According to r2SCAN+rVV10, the reaction OH* + Hacac → acac* + H2O (Hacac = acetylacetone (enol)) on amorphous SiO2 surface bearing 4.1 OH groups per nm² (1.45 nm² cell) (remark: one patch of a glass that a learned potential made; the slab has a lower form) has a dTS(H–O) of the bond formed in the reaction of 1.07 Å, a dTS(Si–O) of the bond formed in the reaction of 1.77 Å, a dTS(O–H) of the bond cleaved in the reaction of 1.37 Å, a dTS(Si–O) of the bond cleaved in the reaction of 1.82 Å, a lower bound on ν_imag of the transition state of 70 cm⁻¹ and a ZPE(TS) − ZPE(separated reactants) of 0.04 eV.